r2SCAN+D3(BJ) gives RbCl$_{2}$ (space group I4/mmm, #139) a calculated direct band gap of 2.658 eV. HSE06 predicts that Cs$_{4}$Ca$_{2}$Cl$_{4}$IBr$_{3}$ (space group Amm2, #38) has a calculated direct band gap of 5.460 eV. HSE03 predicts that In5GaAlN7 (space group R3m) has a calculated direct band gap of 1.451 eV. HSE06+D3(BJ) predicts that C16H30Si2 (space group P-1) has a calculated direct band gap of 5.040 eV and a hole effective mass (harmonic mean over directions) of 3.406 mₑ. r2SCAN+rVV10 gives montroydite (HgO) (space group Pnma, #62) (-1.5% uniaxial deformation along [100]) a calculated direct band gap of 1.796 eV. r2SCAN0 predicts that Mg4SnSe5 (space group R-3m) (+3.38% shear strain between [0001] and [11-20]) has a calculated direct band gap of 2.902 eV. rev-vdW-DF2 predicts that Mo$_{3}$S$_{4}$Se$_{2}$ (space group Cm, #8) (under an applied pressure of 2 GPa) has a calculated direct band gap of 1.075 eV. HSE06 predicts that fergusonite YNbO4 (space group C2/c) (+2.25% shear strain between [100] and [010]) has a calculated direct band gap of 5.456 eV, a hole effective mass (harmonic mean over directions) of 1.710 mₑ, an E$_{strained}$ − E$_{unstrained}$ of 1.108 meV/atom and a shearing stress of 1.260 GPa. When unstrained YNbO4 (C2/c) is measured, the band gap is 4.1 eV.